[PBE] diamond-cubic Ge (space group Fd-3m), (001) surface, 13.0 Å film, hydrogen-capped: surface energy relative to the bulk and H2 molecules = 0.625 J/m²
[MACE-MPA-0 (machine-learned potential)] wurtzite SiGe (space group P63mc), (10-10) surface, 16.9 Å film, hydrogen-capped: surface energy relative to the bulk and H2 molecules = 0.143 J/m²
[r2SCAN+rVV10] 2H-carborundum(10-10) slab (space group P63mc), 5.4 Å thick hydrogen-passivated film (remark: doubtful: it includes the strain energy of another functional's geometry): surface energy relative to the bulk and H2 molecules = 0.157 J/m²
[r2SCAN] diamond cubic elemental silicon(001) slab (space group Fd-3m), 8.2 Å thick hydrogen-passivated film (remark: doubtful: it includes the strain energy of another functional's geometry): surface energy relative to the bulk and H2 molecules = 0.522 J/m²